Simulation summary

scalar-relativistic LDA predicts that the neon–lanthanum neutral-atom pair in isolation (lowest electronic state found, classical scattering, repulsive part of the potential, vs. center-of-mass energy) (remark: not checked against measurements) has a momentum-transfer cross section (at 100 eV) of 3.44 Å², a momentum-transfer cross section (at 300 eV) of 2.07 Å², a momentum-transfer cross section (at 1000 eV) of 1.05 Å² and a momentum-transfer cross section (at 3000 eV) of 0.495 Å².
scalar-relativistic r2SCAN predicts that the sulfur–copper neutral-atom pair in isolation (lowest electronic state found, classical scattering, repulsive part of the potential, vs. center-of-mass energy) (remark: not checked against measurements) has a momentum-transfer cross section (at 100 eV) of 2.91 Å², a momentum-transfer cross section (at 300 eV) of 1.77 Å², a momentum-transfer cross section (at 1000 eV) of 0.938 Å² and a momentum-transfer cross section (at 3000 eV) of 0.442 Å².
scalar-relativistic PBE0 predicts that the silicon–platinum neutral-atom pair in isolation (lowest electronic state found, classical scattering, repulsive part of the potential, vs. center-of-mass energy) (remark: not checked against measurements) has a momentum-transfer cross section (at 100 eV) of 3.90 Å², a momentum-transfer cross section (at 300 eV) of 2.48 Å², a momentum-transfer cross section (at 1000 eV) of 1.31 Å² and a momentum-transfer cross section (at 3000 eV) of 0.663 Å².
scalar-relativistic ωB97M-V gives the scandium–rhodium neutral-atom pair in isolation (lowest electronic state found, classical scattering, repulsive part of the potential, vs. center-of-mass energy) (remark: not checked against measurements) a momentum-transfer cross section (at 100 eV) of 3.66 Å², a momentum-transfer cross section (at 300 eV) of 2.37 Å², a momentum-transfer cross section (at 1000 eV) of 1.34 Å² and a momentum-transfer cross section (at 3000 eV) of 0.679 Å².